DFT results

SnPt2STe4Se (space group Cm) was studied in HSE03 (remark: doubtful: it includes the strain energy of another functional's geometry), where its excess enthalpy over a mechanical mixture of Cm SnPt2SSe5 and Cm SnPt2STe5 equals -6.042 meV per atom. Within HSE06, a (010)-oriented ordered Ga0.2Al0.8P0.4Sb0.6 surface (space group Cm) (d_slab = 4.2 Å) is found to have a specific surface energy of 0.53 J m-2. a (010)-oriented CsRbO2Cl surface (space group Cm) (d_slab = 9.7 Å) was studied in r2SCAN, where its work function equals 4.10 eV. Ca4Au3Sb (space group I4/mmm) was studied in r2SCAN, where its lattice parameter a equals 5.237 Å and its lattice constant c equals 14.48 Å. Within MACE-MPA-0 (machine-learned potential), a (110)-oriented Pd4Te surface (space group P-421c) (d_slab = 7.6 Å) is found to have a specific surface energy of 0.96 J m-2. Within HSE06, a neutral niobium antisite on the titanium site (Nb_Ti) in TiNbMoGa (space group P4mm) (32-site supercell) is found to have an average DOS within approximately ±0.4 eV of the Fermi level of 0.344 states/eV per atom. RbAmO2F2 (space group R-3m) was studied in PBEsol, where its G_VRH equals 24.93 GPa, its Hill-averaged Young's modulus equals 64.48 GPa, its elastic modulus C11 equals 102.0 GPa, its elastic modulus C12 equals 57.34 GPa, its elastic modulus C13 equals 28.44 GPa and its elastic modulus C33 equals 62.63 GPa. Within r2SCAN, a neutral ytterbium vacancy defect (Vac_Yb) in Yb4Bi3 (space group I-43d) (Yb-rich limit, 28-atom supercell) (remark: doubtful) is found to have an E_f of 2.55 eV.